Calculated properties

With DFT-r2SCAN, we obtain for LiVNi4Ga4 intermetallic (R-3m) a shear modulus of 64 GPa and a Young's modulus of 167 GPa.
Calculations on BaAgTiRuO6 (F-43m) with DFT-HSE06 yield a calculated least direct gap of 1.23 eV and a density of 6.81 g/cm³.
With DFT-r2SCAN, we obtain for the lithium magnesium ruthenium silicide LiMgRu4Si2 (P4/mmm) a formation energy of -0.34 eV per atom.
Calculations on CASN (Cc) with DFT-r2SCAN yield a bulk modulus of 182 GPa.
Calculations on the manganese chromium oxide Mn3CrO8 (P1) with r²SCAN+U yield a formation energy of -1.86 eV per atom.
Calculations on Cr3O2F4 (P42/mnm) with DFT-PBE yield a density of 4.32 g/cm³, an energy above competing phases of 130 meV/atom, a cohesive energy of 4.75 eV/atom and a states at Fermi level of 0.44 per eV per atom.
With DFT-HSE06, we obtain for the calcium lutetium hafnium oxide CaLu2HfO6 (R3) a magnetic moment of 0.00 μB per atom.
Calculations on Hg2SnSe4 (I-42m) with r²SCAN+rVV10 yield a density of 6.85 g/cm³ and a cohesive energy of 2.56 eV/atom. In experiments on Hg2SnSe4 (thiogallate (defect chalcopyrite), I-4), the density is 7.03 g/cm³ (directly measured density).
With r²SCAN+U, with Eu²⁺ and U = 5 eV, we obtain for europium(II) carbonate (Pnma) a band gap with the 4f electrons by r2SCAN+U of 2.50 eV.
With r²SCAN+rVV10, we obtain for the copper zinc aluminum selenide CuZn2AlSe4 (I-4) a magnetic moment of 0.00 μB per atom.
With DFT-r2SCAN, we obtain for the lithium nickel gallium oxide LiNi3Ga2O8 (R-3m) a calculated band gap of 0.12 eV.
Calculations on UNpWB6 (Pbam) with DFT-r2SCAN yield a largest atomic moment of 2.97 μB and a lead of parallel spins over the best other order of -19.1 meV per magnetic atom.
Calculations on the lanthanum bismuth nitride LaBiN2 (C2/c) with DFT-HSE06 yield a calculated least direct gap of 1.36 eV.
With r²SCAN+U fit to orders, mean field, we obtain for the rubidium iron oxide Rb2FeO3 (C2/c) (transition: Néel) a mean-field Néel temperature by the fit to orders of 252 K.
Calculations on NbFeCo4Al2 intermetallic (P4/mmm) with DFT-r2SCAN yield a volume of 12.4 Å³ per atom.
With DFT-r2SCAN, we obtain for BaCuB2O5 (Pmmm) a formation energy of -2.35 eV per atom.